Calculations on the gas-phase ion-pair formation e⁻ + AuMe(NH3) → AuMe⁻ + NH3⁺ + e⁻ with CCSD(T)//ωB97X-D3(BJ) (remark: not checked against measurements) yield a thermochemical onset at 0 K of 10.77 eV. With ωB97M-V//PBE0-D3(BJ), we obtain for the gas-phase reaction ScCl2(NHtBu) → ScCl2 + NHtBu (remark: not checked against measurements) a bond dissociation energy at 298 K (as an enthalpy) of 395.2 kJ mol⁻¹, a ΔG (298 K, 1 bar) of 341 kJ mol⁻¹, a ΔG (500 K, 1 bar) of 302 kJ mol⁻¹ and a ΔG (700 K, 1 bar) of 262 kJ mol⁻¹. Calculations on the Σ51 (772)[1-10] symmetric tilt grain boundary in bcc Mo with PBEsol + Landauer transport (remark: the same calculation in r2SCAN missed its lab check) yield a RA of 0.846 fΩ m², a mean electron reflectance of 50.8 % and a conductance per area from the Landauer formula of 0.6002 ×10¹⁵ S/m². Calculations on the third intermediate in the aqueous cleavage of the Si-N bond of Si(NH2)3-NHSi(CH3)3 (a cluster model of SiCN) by HF (3 further explicit waters, etchant at 1 mol/L, associative path; at this point: adduct) with ωB97M-V/SMD//B3LYP-D4 yield a Wiberg index of the scissile Si–N bond to the leaving group of 0.39, an intrinsic atomic orbital (IAO) charge on the Si center of 1.77 e, an IAO-derived partial atomic charge on the N being displaced of -0.93 e and a bond order (Wiberg) of the new Si–F linkage of 0.48.